Simulation summary

Task: estimate the r²SCAN+U+rVV10 result for triclinic F2SeV (space group P-1).
Answer: crystallographic density Dx 4.30 g/cm3, decomposition energy ΔEd (compound minus competing phases) 91 meV/atom and D(EF) 0.17 per eV per atom

Task: estimate the r²SCAN+rVV10 result for hexagonal CoMo3P4 (space group P-6m2).
Answer: crystallographic density Dx 7.15 g/cm3, decomposition energy ΔEd (compound minus competing phases) 3 meV/atom, cohesive energy per atom 5.33 eV atom⁻¹ and D(EF) 0.41 per eV per atom

Task: estimate the r2SCAN meta-GGA result for orthorhombic Ca3Cu2Ru (space group Pnma).
Answer: crystallographic density Dx 4.05 g/cm3, decomposition energy ΔEd (compound minus competing phases) 38 meV/atom, cohesive energy per atom 3.43 eV atom⁻¹ and D(EF) 0.53 per eV per atom

Task: estimate the r²SCAN+U result for monoclinic Fe22O40Zn7 (space group Cm).
Answer: crystallographic density Dx 5.16 g/cm3 and decomposition energy ΔEd (compound minus competing phases) 14 meV/atom

Q: What does r2SCAN meta-GGA give for Ag2Pd3Se4 (space group P21/c)?
A: The crystallographic density Dx is 8.04 g/cm3, the cohesive energy per atom is 3.45 eV atom⁻¹ and the D(EF) is 0.069 per eV per atom.

Task: estimate the r²SCAN+rVV10 result for orthorhombic CoMnSe3 (space group Pmn2_1).
Answer: crystallographic density Dx 6.28 g/cm3, decomposition energy ΔEd (compound minus competing phases) 55 meV/atom, cohesive energy per atom 3.85 eV atom⁻¹ and D(EF) 0.22 per eV per atom

Q: What does r2SCAN meta-GGA give for hexagonal CaS4Zn3 (space group P6_3/mmc)?
A: The crystallographic density Dx is 4.25 g/cm3, the decomposition energy ΔEd (compound minus competing phases) is 307 meV/atom and the cohesive energy per atom is 3.33 eV atom⁻¹.

Q: What does r2SCAN meta-GGA give for wurtzite-derived N3PZn2?
A: The crystallographic density Dx is 5.40 g/cm3, the decomposition energy ΔEd (compound minus competing phases) is -202 meV/atom and the cohesive energy per atom is 4.00 eV atom⁻¹.

Task: estimate the r2SCAN meta-GGA result for CaCuNiTe3 (space group P3).
Answer: crystallographic density Dx 5.94 g/cm3, decomposition energy ΔEd (compound minus competing phases) 61 meV/atom, cohesive energy per atom 3.60 eV atom⁻¹ and D(EF) 0.36 per eV per atom

Q: What does r2SCAN meta-GGA give for K14(TeSe2)(PO4)4 (space group P1)?
A: The crystallographic density Dx is 2.94 g/cm3, the decomposition energy ΔEd (compound minus competing phases) is 32 meV/atom and the cohesive energy per atom is 4.28 eV atom⁻¹.

Q: What does r²SCAN+rVV10 give for monoclinic O4SSi (space group C2)?
A: The crystallographic density Dx is 2.13 g/cm3, the decomposition energy ΔEd (compound minus competing phases) is 44 meV/atom and the cohesive energy per atom is 5.24 eV atom⁻¹.

Q: What does r2SCAN meta-GGA give for orthorhombic B4CrTi (space group Pbam)?
A: The crystallographic density Dx is 4.71 g/cm3, the decomposition energy ΔEd (compound minus competing phases) is 142 meV/atom, the cohesive energy per atom is 6.06 eV atom⁻¹ and the D(EF) is 0.40 per eV per atom.

Q: What does r²SCAN+U give for tetragonal Mn4O5Zn (space group I4/m)?
A: The crystallographic density Dx is 5.66 g/cm3 and the decomposition energy ΔEd (compound minus competing phases) is 28 meV/atom.

Task: estimate the r2SCAN meta-GGA result for tetragonal Co2MoPt (space group I-4m2).
Answer: crystallographic density Dx 13.01 g/cm3, decomposition energy ΔEd (compound minus competing phases) 116 meV/atom, cohesive energy per atom 5.25 eV atom⁻¹ and D(EF) 0.52 per eV per atom

Task: estimate the r²SCAN+rVV10 result for BiInNbTe5 (space group P1).
Answer: crystallographic density Dx 6.62 g/cm3, decomposition energy ΔEd (compound minus competing phases) 25 meV/atom, cohesive energy per atom 3.46 eV atom⁻¹ and D(EF) 0.14 per eV per atom

Task: estimate the r2SCAN meta-GGA result for monoclinic S6Sc2SrTi (space group Cm) (no spin).
Answer: crystallographic density Dx 3.28 g/cm3 and cohesive energy per atom 5.21 eV atom⁻¹